isolated Pd adatom on Pt(111) by transition-state theory on RPBE with r2SCAN+rVV10's prefactor (remark: the same calculation in r2SCAN+rVV10 missed its lab check on barriers) => jump rate per path along the easiest diffusion direction at 25 °C 6.8e+08 s⁻¹, jump rate per path along the easiest diffusion direction at 100 °C 3.5e+09 s⁻¹, jump rate per path along the easiest diffusion direction at 250 °C 2.3e+10 s⁻¹, jump rate per path along the easiest diffusion direction at 400 °C 6.4e+10 s⁻¹
Cr/β-Mo2N(001) (single adatom, clean surface) by transition-state theory on r2SCAN+rVV10 with rev-vdW-DF2's prefactor (remark: this method missed its lab check on barriers; the slab's magnetism may be an artefact) => jump rate per path along the easiest diffusion direction at 25 °C 91000 s⁻¹, jump rate per path along the easiest diffusion direction at 100 °C 2.9e+06 s⁻¹, jump rate per path along the easiest diffusion direction at 250 °C 1.4e+08 s⁻¹, jump rate per path along the easiest diffusion direction at 400 °C 1.3e+09 s⁻¹
a single Mn adatom on Cu(111) under 3% of biaxial compression by transition-state theory on PBEsol with r2SCAN+rVV10's prefactor (remark: not checked against measurements; only a scale, as the barrier is under 3 kT) => jump rate per path along the easiest diffusion direction at 25 °C 6.8e+11 s⁻¹, jump rate per path along the easiest diffusion direction at 100 °C 8e+11 s⁻¹, jump rate per path along the easiest diffusion direction at 250 °C 9.6e+11 s⁻¹, jump rate per path along the easiest diffusion direction at 400 °C 1.1e+12 s⁻¹
isolated Au adatom on Ru(0001) under 3% biaxial tensile strain by transition-state theory on r2SCAN+rVV10 (remark: not checked against measurements) => jump rate per path along the easiest diffusion direction at 25 °C 9.5e+09 s⁻¹, jump rate per path along the easiest diffusion direction at 100 °C 2.5e+10 s⁻¹
isolated Co adatom on Mo(211) by transition-state theory on PBEsol with r2SCAN+rVV10's prefactor (remark: the same calculation in r2SCAN+rVV10 missed its lab check on barriers; functionals disagree on its spin) => jump rate per path along the easiest diffusion direction at 25 °C 710 s⁻¹, jump rate per path along the easiest diffusion direction at 100 °C 58000 s⁻¹, jump rate per path along the easiest diffusion direction at 250 °C 8.6e+06 s⁻¹, jump rate per path along the easiest diffusion direction at 400 °C 1.4e+08 s⁻¹
isolated Ta adatom on V(110) by transition-state theory on RPBE with PBEsol's prefactor (remark: the same calculation in r2SCAN+rVV10 missed its lab check on barriers; the program warned about an electronic state; the slab's magnetism may be an artefact) => jump rate per path along the easiest diffusion direction at 25 °C 2.9e+08 s⁻¹, jump rate per path along the easiest diffusion direction at 100 °C 1.5e+09 s⁻¹, jump rate per path along the easiest diffusion direction at 250 °C 1e+10 s⁻¹, jump rate per path along the easiest diffusion direction at 400 °C 3e+10 s⁻¹
single Zn adatom on α-quartz SiO2(0001) with 9.7 geminal silanols per nm² by transition-state theory on rev-vdW-DF2 (remark: the same calculation in r2SCAN+rVV10 missed its lab check on barriers; the adatom is only metastable, as it can react with the surface; the prefactor is assumed, and may be tenfold off; only a scale, as the barrier is under 3 kT) => jump rate per path along the easiest diffusion direction at 25 °C 1.7e+12 s⁻¹, jump rate per path along the easiest diffusion direction at 100 °C 2.7e+12 s⁻¹, jump rate per path along the easiest diffusion direction at 250 °C 5.1e+12 s⁻¹, jump rate per path along the easiest diffusion direction at 400 °C 7.8e+12 s⁻¹
single fluorine adatom on a bare GaAs(110) surface by transition-state theory on PBEsol with r2SCAN+rVV10's prefactor (remark: the same calculation in r2SCAN+rVV10 missed its lab check on barriers; the prefactor is assumed, and may be tenfold off) => jump rate per path along the easiest diffusion direction at 25 °C 35 s⁻¹, jump rate per path along the easiest diffusion direction at 100 °C 6700 s⁻¹, jump rate per path along the easiest diffusion direction at 250 °C 2.7e+06 s⁻¹, jump rate per path along the easiest diffusion direction at 400 °C 7.7e+07 s⁻¹
V adatom on θ-TaN(0001) with 1 ML NH at the next N sites by transition-state theory on RPBE with rev-vdW-DF2's prefactor (remark: the same calculation in r2SCAN+rVV10 missed its lab check on barriers; an idealized termination) => jump rate per path along the easiest diffusion direction at 25 °C 2.3e-13 s⁻¹, jump rate per path along the easiest diffusion direction at 100 °C 3.3e-08 s⁻¹, jump rate per path along the easiest diffusion direction at 250 °C 0.026 s⁻¹, jump rate per path along the easiest diffusion direction at 400 °C 47 s⁻¹
one Ru atom adsorbed on two Cu monolayers grown pseudomorphically on Rh(111) by transition-state theory on r2SCAN+rVV10 (remark: not checked against measurements; the program warned about an electronic state; the slab's magnetism may be an artefact; the added element's arrangement is assumed; the prefactor is assumed, and may be tenfold off; only a scale, as the barrier is under 3 kT) => jump rate per path along the easiest diffusion direction at 25 °C 4.1e+11 s⁻¹, jump rate per path along the easiest diffusion direction at 100 °C 8.8e+11 s⁻¹, jump rate per path along the easiest diffusion direction at 250 °C 2.3e+12 s⁻¹, jump rate per path along the easiest diffusion direction at 400 °C 4.2e+12 s⁻¹
single Pd adatom on unpassivated Ti-terminated TiN(111) by transition-state theory on rev-vdW-DF2 (remark: the same calculation in r2SCAN+rVV10 missed its lab check on barriers; the program warned about an electronic state) => jump rate per path along the easiest diffusion direction at 25 °C 4e+09 s⁻¹, jump rate per path along the easiest diffusion direction at 100 °C 1.3e+10 s⁻¹, jump rate per path along the easiest diffusion direction at 250 °C 5.1e+10 s⁻¹
isolated Ir adatom on Pd(111) by transition-state theory on r2SCAN+rVV10 with PBEsol's prefactor (remark: this method missed its lab check on barriers; the slab's magnetism may be an artefact) => jump rate per path along the easiest diffusion direction at 25 °C 2.1e+10 s⁻¹, jump rate per path along the easiest diffusion direction at 100 °C 5.3e+10 s⁻¹